First-principles data

the gas-phase dissociative ionization e⁻ + SiMe(NC4H8) → Si(NC4H8)⁺ + CH3 + 2 e⁻ (ligand: pyrrolidino) was studied in PBE0-D3(BJ)//ωB97X-D3(BJ) (remark: not checked against measurements), where its thermochemical threshold at 0 K equals 9.37 eV.
Within DD-r2SCAN, a vacancy of Hf in monoclinic HfO2 (space group P21/c) (in its lowest form at each charge) (remark: a doubtful state; not checked against measurements) is found to have a trace of the relaxation volume tensor for q = -4, EF at the VBM of 11.5 Å³, a V_rel (q = -4, EF = CBM) of 6.5 Å³, a dE_f/dε_∥ ((001) biaxial strain, tension positive, charge state -4, EF = E_VBM) of -271 meV/% and a linear coefficient of E_f(ε) for uniaxial stress in the [100] direction, ε > 0 in tension, charge state -4, εF at the VBM of -213 meV/%.
Within LDA, orthorhombic antipolar ZrO2 (space group No. 61, Pbca) containing scandium on 6.25% and tantalum on 6.25% of its cation sites (stress-free, one quasi-random Zr28Sc2Ta2O64 cell) (remark: not checked against measurements) is found to have a shortest cell edge in the pseudocubic setting of 4.970 Å, a second-longest pseudocubic lattice parameter of 5.018 Å and a largest pseudocubic lattice parameter of 5.196 Å.
An O atom (bonded to 1 In, 1 Ga and 1 Zn; 2.82 Å from the defect) at an O vacancy (charge +2; the missing O was bonded to 1 In, 1 Ga and 1 Zn; nearest metals In at 2.5 Å, Zn at 2.7 Å, Ga at 2.8 Å, Zn at 3.0 Å and In at 3.1 Å) in low-density a-InGaZnO4 model with ρ = 5.24 g·cm⁻³ was studied in LAK on r2SCAN geometries (remark: such values missed their lab check; a learned potential made the glass), where its oxygen-17 quadrupolar coupling C_Q equals 4.99 MHz.
the surface reaction Ti(NH)(ads) → TiN(ads) + H(ads) on TiN(100) with mixed N/Ti termination was studied in rev-vdW-DF2 (remark: the barrier may be too low, as DFT didn't follow the whole path), where its N-H bond length in the transition state (breaking bond) equals 1.45 Å, its absolute value of the transition-state imaginary frequency, frozen slab equals 1241 cm-1, its net charge on the adsorbate at the saddle point (Bader partitioning) equals -0.13 e and its zero-point vibrational energy correction to the forward reaction barrier equals -0.08 eV.
Within harmonic transition-state theory on rev-vdW-DF2, Ru(OH)* → Ru* + OH* on the Ru(0001) surface (remark: this method missed its lab check on barriers) is found to have a log10 of the forward rate constant in s⁻¹ at 200 °C of 3.3, a log10 of the forward rate constant in s⁻¹ at 300 °C of 4.9, a log10 of the forward rate constant in s⁻¹ at 400 °C of 5.9 and a log10 of the site-normalized backward rate constant in s⁻¹ at unit coverages, 300 °C of 8.8.
The C-H interstitial pair in cubic Ir (space group Fm-3m) (108-site supercell, 4.08 Å apart, sharing 1 host neighbour, C beside 6 Ir, H beside 6 Ir) was studied in RPBE on rescaled r2SCAN geometries (remark: not checked against measurements), where its pair binding energy (positive when binding is favorable) equals -0.108 eV.
Within HSE06 ΔSCF on r2SCAN+rVV10 geometries, a C atom (in C2H6In; bonded to 3 H and In; one of 2 alike) of the adsorbed product of the step O-H* + InMe3 → O-InMe2* + CH4 on hydroxylated anatase TiO2(001), with 4.7 terminal OH per nm² (coverage 0.78 per nm²) (remark: not checked against measurements; the real surface's full reconstruction is left out; the product may have lower forms) is found to have an EB(C 1s) − EB(C 1s, C bonded to 3 H and In in gas-phase InMe3) of -0.50 eV.
C on O's site in α-Ga2O3 (space group R-3c) (charge +4, C relaxed off the site, like an interstitial beside a vacancy, no free-carrier scattering, 1e20 defects/cm³, averaged over directions) was studied in r2SCAN + T-matrix and Boltzmann transport (remark: this method missed its lab check on dopants that give free carriers; the defect's scattering is probably a little low), where its relative decrease in lattice thermal conductivity κL at 300 K equals 39 % and its added lattice thermal resistivity Δ(1/κL) at 300 K equals 39 m K/kW.
Within RPBE on r2SCAN geometries, Co migration by the interstitial mechanism in NbN (space group P-6m2) (remark: not checked against measurements) is found to have a 3D migration barrier of 3.43 eV and an E_sol of Co at the highest saddle point (μ_Co = E_bulk) of 9.16 eV.
Within CCSD(T)//ωB97X-D3(BJ), the gas-phase dissociative electron attachment e⁻ + tBuSH → tBu⁻ + SH (parent molecule: tert-butanethiol) (remark: not checked against measurements) is found to have a thermochemical threshold at 0 K of 3.09 eV.
a free pair of neutral calcium and yttrium atoms (lowest electronic state found, classical scattering by the repulsive part of the potential, by centre-of-mass energy) was studied in scalar-relativistic CCSD(T) (remark: not checked against measurements; less sure, as one determinant describes the pair poorly), where its σMT(E = 100 eV) equals 4.37 Å², its σMT(E = 300 eV) equals 2.56 Å² and its σMT(E = 1000 eV) equals 1.28 Å².
Within r2SCAN + a Boltzmann size-effect model, LiPt7 (space group Fm-3m) ((110) top surface, current in that plane and perpendicular to [1-10], single crystal with fully diffuse surfaces) (remark: not checked against measurements; its bulk resistivity comes from a calculation that missed its lab check) is found to have a film resistivity ρ at t = 5 nm, T = 295 K of 18.8 μΩ·cm, a film resistivity ρ at t = 10 nm, T = 295 K of 14.8 μΩ·cm and a film resistivity ρ at t = 20 nm, T = 295 K of 12.8 μΩ·cm.
Within a collision-limit estimate on ωB97M(2)//PBE0-D3(BJ), the gas-phase reaction Al(MeCp)3 → Al(MeCp)2 + MeCp (remark: not checked against measurements) is found to have a log10(k∞,max/s⁻¹) at 200 °C of -8.9, a log10(k∞,max/s⁻¹) at 300 °C of -3.7 and a log10(k∞,max/s⁻¹) at 400 °C of 0.0.
Within B2GP-PLYP-D3(BJ)//ωB97X-D3(BJ), the gas-phase dissociative ionization e⁻ + SnH3(SMe) → SnH3⁺ + SMe + 2 e⁻ (remark: not checked against measurements) is found to have a thermochemical threshold at 0 K of 10.47 eV.
(111) cleavage with H occupying interstitial sites on the fracture plane in cubic Cu (space group Fm-3m) (6.03 H per nm² or 1 per 3 primitive cells of the plane, neutral cell, cut between atomic planes 2.06 Å apart) was studied in r²SCAN, where its unrelaxed separation energy at an opening displacement of 0.25 Å equals 0.252 J/m^2, its unrelaxed separation energy at an opening displacement of 0.45 Å equals 0.620 J/m^2, its unrelaxed separation energy at an opening displacement of 0.65 Å equals 0.995 J/m^2, its unrelaxed separation energy at an opening displacement of 0.9 Å equals 1.402 J/m^2, its unrelaxed separation energy at an opening displacement of 1.4 Å equals 1.955 J/m^2 and its unrelaxed separation energy at an opening displacement of 2.2 Å equals 2.340 J/m^2.
the complex formed by MoOF4 and Si(NH2)(OSiH3)3 before they react in the gas phase to yield Mo(OSi(OSiH3)3)(NH2)F4 (singlet; second reactant: a molecular model of an amino group on oxide; surface modeled: silicon oxynitride) was studied in r2SCAN-D4//ωB97X-D3(BJ) (remark: not checked against measurements), where its ΔH(298 K) relative to separated reactants equals -51.5 kJ mol⁻¹.
the gas-phase dissociative electron attachment e⁻ + SiCl2(NCO) → SiCl(NCO)⁻ + Cl was studied in CCSD(T)//ωB97X-D3(BJ) (remark: not checked against measurements), where its thermochemical threshold at 0 K equals 1.60 eV.
the gas-phase reaction GeMe3(NiPr2) → GeMe3 + NiPr2 was studied in ωB97M-V//PBE0-D3(BJ) (remark: not checked against measurements), where its BDE_298 equals 303.8 kJ mol⁻¹, its ΔrG (298 K, 1 bar) equals 244 kJ mol⁻¹, its ΔrG (500 K, 1 bar) equals 203 kJ mol⁻¹ and its ΔrG (700 K, 1 bar) equals 163 kJ mol⁻¹.
Mo_Ti in hexagonal TiB2 (titanium boride) (space group P6/mmm) was studied in PBEsol on r2SCAN geometries (remark: not checked against measurements; may not be converged with the cell's size), where its dissolution energy of Mo with elemental bulk Mo and Ti as reference states equals 1.81 eV.
Within RPBE on r2SCAN+rVV10 geometries, one W atom on free-standing monolayer 1H-WS2 with a vacancy of one W and three of its S neighbours (cut from the upper face) (remark: not checked against measurements; the top is a crossing of two electronic states; assumes that the spin changes freely; leaving the opening costs more) is found to have an Eb(bottom→top) through the sheet, referenced to the landing site of 0.92 eV.
Within r2SCAN+rVV10, the band of the scissor of CH2 bonded to C and S (one mode per cell) at the reacting site after the step EtSH → SEt* + H* (EtSH dissociates at a bond to H) on uncovered (110) face of molybdenum (1.1 nm² cell) (remark: not checked against measurements; the product may have lower forms) is found to have an IR intensity per cell with the field normal to the surface of 0.6 km/mol.
O3 on partially silylated alpha-cristobalite SiO2(101) with 2.4 OSiMe3 and 2.4 OH per nm² (coverage 0.61 per nm², intact) was studied in r2SCAN+rVV10 (remark: not checked against measurements; one of several forms of this termination; at best metastable, as a reacted form is lower in r2SCAN+rVV10), where its adsorbate binding energy Eb (more negative = stronger binding) equals -0.41 eV.
Within r²SCAN, P_Ge–P_Ge in diamond-cubic Ge (in its lowest form at each charge) (remark: the pair may not be bound) is found to have a trace of the relaxation volume tensor for q = +1, EF at the VBM of -2.8 Å³, a V_rel (q = +1, EF = CBM) of 4.6 Å³, a dE_f/dε_∥ ((001) biaxial strain, tension positive, charge state +1, EF = E_VBM) of 17 meV/%, a lowest slope of formation energy vs. tensile strain among defect orientations, uniaxial stress along [110], charge +1, Fermi level at the valence band maximum of -28 meV/% and a maximum strain derivative of the defect formation energy over orientations, uniaxial tension along [110], charge state +1, Fermi level at the VBM of 44 meV/%.